Computed values

Calculations on Cu2BiSb (space group P-6m2) with PBE yield an enthalpy of formation of 0.06 eV/atom.
With LDA, we obtain for ilmenite CdO3Ti (remark: doubtful: it includes the strain energy of another functional's geometry) a ΔE relative to Imma of -36.02 meV/atom.
With PBE+D3(BJ), we obtain for tetradymite-type Sb2SeTe2 (space group R-3m) (-0.8% biaxial strain in the (0001) plane) an out-of-plane strain ε_⊥ for the (0001) orientation of 0.840 %.
Calculations on BiPt2SbY2 (space group R3m, no. 160) with PET-OMat-S (machine-learned potential) yield a minimum optical phonon frequency ω_min at the Γ point (imaginary modes negative) of 61.39 cm^-1.
Calculations on Cs2I3Na (space group P-3m1, no. 164) with PBEsol yield a computed E_g (direct) of 3.571 eV.
Calculations on HfZrTiN3 (space group P3m1) (+0.75% biaxial strain in the (0001) plane) with PW91 yield a density of states within about 0.2 eV of the Fermi energy of 0.357 states/eV per atom.
Calculations on Zn5S4Se (space group I-4m2) (+1.2% biaxial strain in the (001) plane) with optB88-vdW yield a directionally averaged hole effective mass (harmonic mean) of 0.347 m_e, an E_strain of 1.466 meV/atom and an average of the two in-plane principal stresses (tension taken as positive) of 0.820 GPa.
With LDA+U, we obtain for NiAs2O6 (space group P-31m) (-1% biaxial strain in the (0001) plane) a net magnetic moment μ of 0.22 μ_B/atom.